DFT results

| compound | space group | system | functional | remark | result |
|---|---|---|---|---|---|
| MgO | Fm-3m | B on Mg's site next to B on Mg's site, charge -1, C2v symmetry, local vibrational mode: the highest of 5, shared by the defect's B and B | PBEsol at r²SCAN's lattice | its lab check passed, but had no case like this | ω_harm 1399 cm⁻¹ |
| otherwise H-covered Si(110) | - | band of the bend of SiH bonded to Ge and two Si (2 modes per cell) at the reacting site after the step SiH3CH3(g) → SiH2CH3* + H* (at two bonded surface atoms (bare Ge and bare Ge)), 1.3 nm² cell | DFT (PBEsol) | the product may have lower forms | intensity-weighted band center in the harmonic approximation 594 cm⁻¹ |
| zinc-blende Si0.5Ge0.5 | - | (B(Ge) + P(Ge)) complex, an ordered alloy, charge 0, Cs symmetry, local vibrational mode: the 6th highest of 10, mostly of atoms other than the defect's B and P, in a phonon gap | r2SCAN meta-GGA | its lab check passed, but had no case like this | ω_harm 326 cm⁻¹; harmonic LVM frequency ω with one ³⁰Si instead of ²⁸Si at a distance of 2.10 Å from the defect B atom 322 cm⁻¹ |
| hydroxylated monoclinic HfO2(-111), with 2.3 terminal OH and 2.3 bridging OH per nm² | - | band of the bend of CH bonded to two C and Ru (the 6th highest in wavenumber of 6 such; 5 modes per cell) at the reacting site after the step O-H* + RuCp2 → O-Ru(C5H5)* + CpH, 1.3 nm² cell | DFT (PBEsol) | such values missed their lab check in r2SCAN+rVV10; the product may have lower forms | intensity-weighted band center in the harmonic approximation 824 cm⁻¹ |
| bare Ru(0001) surface | - | band of the rock of CH3 bonded to C (mixed with the skeletal bend at C bonded to two C and O; the higher in wavenumber of 2 such; 8 modes per cell) at the reacting site after the step Cu(acac)2 → Cu(acac)* + acac*, slab model with a cell area of 1.0 nm² | r²SCAN+rVV10 | such values missed their lab check in r2SCAN+rVV10; the product may have lower forms | intensity-weighted band center in the harmonic approximation 984 cm⁻¹; ω_harm (D in place of H) 840 cm⁻¹ |
| 2H-MoS2 | P63/mmc | vacancy of S next to interstitial H, 2H polytype, at the measured lattice, charge -1, C3v symmetry, local vibrational mode: the highest of 2 | r2SCAN meta-GGA | - | ω_harm 1119 cm⁻¹; harmonic wavenumber with deuterium substituted for the hydrogen atom of the defect 794 cm⁻¹ |
| InP | - | (Be(In) + V(P)) complex, charge 0, Cs symmetry, local vibrational mode: the highest of 9 | HSE06 at r²SCAN's lattice | - | vibrational wavenumber in the harmonic approximation using a cell with 64 sites and a single k point 562 cm⁻¹ |
| α-cristobalite SiO2(101) with 4.9 single silanols per nm² | - | band of the rock of CH3 bonded to N (mixed with the rock of CH3 bonded to C; the higher in wavenumber of 2 such; one mode per cell) at the reacting site before the step O-Hf(NEtMe)(OH)2* + H2O → O-Hf(OH)3* + HNEtMe (earlier: Hf(NEtMe)4 binds at O-H and loses NEtMe as HNEtMe, then H2O replaces the grafted group's NEtMe with OH, releasing HNEtMe (twice)), 1.6 nm² cell | r²SCAN+rVV10 | such values missed their lab check in r2SCAN+rVV10 | harmonic vibrational wavenumber ν̃ 1243 cm⁻¹ |
| HfZrO4 | Pc | La on Hf's site next to interstitial H, polar orthorhombic phase, Hf and Zr in alternate (001) planes, charge -2, C1 symmetry, local vibrational mode: the 2nd highest of 3 | RPBE at r²SCAN's lattice | - | ω_harm 1119 cm⁻¹ |
| 4H-SiC | - | (B(C) + F(i)) complex, 4H polytype, charge +2, Cs symmetry, local vibrational mode: the 2nd highest of 2, an asymmetric Si-B-Si stretch | HSE06 at r²SCAN's lattice | - | ω_harm 1026 cm⁻¹ |
| β-Si3N4(0001) with 6.0 NH2/nm² and 6.0 NH/nm² | - | band of the symmetric stretch of H bonded to two B (one mode per cell) at the reacting site after the step N-H* + B2H6 → N-B2H5* + H2, slab model with a cell area of 1.5 nm² | r²SCAN+rVV10 | such values missed their lab check in r2SCAN+rVV10; the product may have lower forms | harmonic vibrational wavenumber ν̃ 2007 cm⁻¹; ω_harm (D in place of H) 1454 cm⁻¹ |
| bare Ir(111) surface | - | band of the antisymmetric Co-C stretch of CH bonded to two C and Co (2 modes per cell) at the reacting site after the step CoCp(CO)2 → Co(C5H5)(CO)* + CO*, slab model with a cell area of 1.0 nm² | DFT (PBEsol) | such values missed their lab check in r2SCAN+rVV10; the product may have lower forms | intensity-weighted band center in the harmonic approximation 364 cm⁻¹ |
| GaAs | - | (O(As) + O(As)) complex, charge +2, C2v symmetry, local vibrational mode: the 2nd highest of 6, shared by the defect's O and O | HSE06 at r²SCAN's lattice | - | vibrational wavenumber in the harmonic approximation using a cell with 64 sites and a single k point 396 cm⁻¹ |
| α-quartz GeO2 | P3121 | Y on Ge's site next to interstitial H, charge 0, C1 symmetry, local vibrational mode: the 2nd highest of 4, a bend or wag of H across its bond to O | r2SCAN meta-GGA | - | ω_harm 1135 cm⁻¹; vibrational wavenumber in the harmonic approximation using a cell with 72 sites and a single k point 1155 cm⁻¹; ω_harm (¹⁶O→¹⁸O, one O at 0.98 Å from defect H) 1131 cm⁻¹ |
| alpha-Al2O3 | - | (Ga(Al) + N(O)) complex, charge +3, C1 symmetry, local vibrational mode: the only one | RPBE at r²SCAN's lattice | its lab check passed, but had no case like this; may lie within the host's longitudinal optical band | ω_harm 865 cm⁻¹ |
| bare W(110) surface | - | band of the antisymmetric Mo-C stretch of C bonded to Mo and O (mixed with the skeletal bend at C bonded to Mo and O; 2 modes per cell) at the reacting site after the step Mo(CO)6 → Mo(CO)5* + CO*, slab model with a cell area of 1.1 nm² | r²SCAN+rVV10 | such values missed their lab check in r2SCAN+rVV10; the product may have lower forms | intensity-weighted band center in the harmonic approximation 393 cm⁻¹ |
| cubic Y2O3 | Ia-3 | Al on Y's site next to Hf on Y's site, charge -1, C1 symmetry, local vibrational mode: the 2nd highest of 2 found about its light atoms, mainly a stretch of O-Al | RPBE at r²SCAN's lattice | its lab check passed, but had no case like this | ω_harm 645 cm⁻¹ |
| hafnon (HfSiO4) | - | (Si(Hf) + Y(Hf)) complex, charge -1, Cs symmetry, local vibrational mode: the only one, mostly of atoms other than the defect's Si, in a phonon gap | PBEsol at r²SCAN's lattice | its lab check passed, but had no case like this | vibrational wavenumber in the harmonic approximation using a cell with 96 sites and a single k point 707 cm⁻¹ |
| AlN(10-10), with one OH on each top Al and one H on each top N | - | band of the bend of OH bonded to Al and Hf (the lower in wavenumber of 2 such; one mode per cell) at the reacting site after the step O-H* + HfCl4 → O-HfCl3* + HCl, 0.9 nm² cell | r²SCAN+rVV10 | the product may have lower forms; less sure, as it couples to atoms that were held | harmonic vibrational wavenumber ν̃ 644 cm⁻¹; ω_harm (D in place of H) 469 cm⁻¹ |
| 2H-WSe2 | P6_3/mmc | (V(Se) + H(i)) complex, 2H polytype, at the measured lattice, charge 0, Cs symmetry, local vibrational mode: the 3rd highest of 3, a bend or wag of H across its bonds to W and W | r2SCAN meta-GGA | - | ω_harm 427 cm⁻¹ |
| ZnO | - | (Ga(Zn) + N(O)) complex, charge 0, Cs symmetry, local vibrational mode: the 2nd highest of 4 | PBEsol at r²SCAN's lattice | its lab check passed, but had no case like this; may lie within the host's longitudinal optical band | ω_harm 596 cm⁻¹ |
| monoclinic ZrO2 | P2_1/c | Li(Zr), charge -1, C1 symmetry, local vibrational mode: the only one, mainly a stretch of O-O | PBEsol at r²SCAN's lattice | its lab check passed, but had no case like this | ω_harm 871 cm⁻¹ |
| bare Ta(110) | - | band of the bend of CH bonded to two C and Ru (the 6th highest in wavenumber of 6 such; 3 modes per cell) at the reacting site after the step RuCp2 → Ru(C5H5)* + C5H5*, 1.2 nm² cell | DFT (PBEsol) | such values missed their lab check in r2SCAN+rVV10; the product may have lower forms | intensity-weighted band center in the harmonic approximation 752 cm⁻¹ |
| (SH + H)/Ge(100)-(2×1) with one pair on every dimer and all pairs oriented alike along the row | - | band of the Ge-H stretch of GeH bonded to three Ge (one mode per cell) at the reacting site before the step S-H* + MoO2Cl2 → S-MoO2Cl* + HCl, slab model with a cell area of 1.3 nm² | DFT (PBEsol) | - | harmonic vibrational wavenumber ν̃ 1996 cm⁻¹ |